Calculated properties

Task: estimate the DFT (LDA) result for Cu4Si2Se5S (Cm, no. 8) (remark: doubtful: it includes the strain energy of another functional's geometry).
Answer: energy of mixing from Cu2SiS3 and Cu2SiSe3 in the Cmc21 structure 7.641 meV/atom